Calculated properties

| Crystal | System | Functional | Remark | Result |
|---|---|---|---|---|
| W(110) (clean surface) | HfCl4 adsorbed on a full inhibitor layer of phenylphosphonic acid (bound by PhPO3H2 → PC6H6O3* + ½ H2; 2.0 per nm²), 1.48 nm² cell, gas at 10 Pa | transition-state theory on r²SCAN+rVV10 | not checked against measurements; with estimated vibrations | log10 of the equilibrium fractional coverage by the intact molecule at 250 °C, ignoring reactions -0.4 |
| TiN(111), with a full layer of O in the places of the next N, and H on one O in three | tetrakis(tert-butoxo)hafnium adsorbed, 1.62 nm² cell, gas at 10 Pa | transition-state theory on optB88-vdW//r²SCAN+rVV10 | not checked against measurements; a lower, reacted state exists | log10 of the equilibrium fractional coverage by the intact molecule at 250 °C, ignoring reactions -5.5 |
| non-crystalline SiO₂ with 4.1 surface OH groups per square nanometer | (1,3-cyclohexadiene)(methylcyclopentadienyl)iridium adsorbed, 1.45 nm² cell, gas at 10 Pa | transition-state theory on ωB97M-V//r²SCAN+rVV10 | not checked against measurements; one patch of a glass that a learned potential made; the slab has a lower form | log10 of the equilibrium fractional coverage by the intact molecule at 250 °C, ignoring reactions -3.8 |
| amorphous HfO2 with 6.7 OH per nm² | tetrakis(dimethylamido)hafnium adsorbed on a full inhibitor layer of (dimethylamino)dimethyl(3,3,3-trifluoropropyl)silane (bound by SiMe2(C2H4CF3)(NMe2) + H* → SiC5H10F3* + C2H7N; 1.7 per nm²), 1.19 nm² cell, gas at 10 Pa | transition-state theory on HSE06-D3(BJ)//r²SCAN+rVV10 | not checked against measurements; one patch of a glass that a learned potential made; with estimated vibrations | log10 of the equilibrium fractional coverage by the intact molecule at 250 °C, ignoring reactions -8.0 |
| β-Si3N4(0001) with 6.0 Si-H and 6.0 NH per nm² | bis(ethylcyclopentadienyl)ruthenium adsorbed, 1.50 nm² cell, gas at 10 Pa | transition-state theory on HSE06-D3(BJ)//r²SCAN+rVV10 | not checked against measurements | log10 of the equilibrium fractional coverage by the intact molecule at 250 °C, ignoring reactions -5.3 |
| Mo(110) (clean surface) | MoCl5 adsorbed on a full inhibitor layer of (dimethylamino)dimethyl(3,3,3-trifluoropropyl)silane (bound by SiMe2(C2H4CF3)(NMe2) → SiC7H15NF3* + ½ H2; 2.0 per nm²), less one molecule per cell,, 1.54 nm² cell, gas at 10 Pa | transition-state theory on rev-vdW-DF2//r²SCAN+rVV10 | not checked against measurements; its electronic state is in doubt; with estimated vibrations | log10 of the equilibrium fractional coverage by the intact molecule at 400 °C, ignoring reactions 0.0 |
| Co(0001) (clean surface) | dicarbonyl(cyclopentadienyl)cobalt adsorbed on a full inhibitor layer of (dimethylamino)trimethylsilane (bound by SiMe3(NMe2) → SiC5H14N* + ½ H2; 2.0 per nm²), 1.47 nm² cell, gas at 10 Pa | transition-state theory on optB88-vdW//r²SCAN+rVV10 | not checked against measurements; with estimated vibrations | log10 of the equilibrium fractional coverage by the intact molecule at 250 °C, ignoring reactions 0.0 |
| Ru(0001) (clean surface) | bis(cyclopentadienyl)dimethylhafnium adsorbed on a full inhibitor layer of 3-hexyne (bound by hexyne → C6H9* + ½ H2; 3.2 per nm²), 1.57 nm² cell, gas at 10 Pa | transition-state theory on r²SCAN+rVV10 | not checked against measurements; with estimated vibrations | log10 of the equilibrium fractional coverage by the intact molecule at 250 °C, ignoring reactions -8.2 |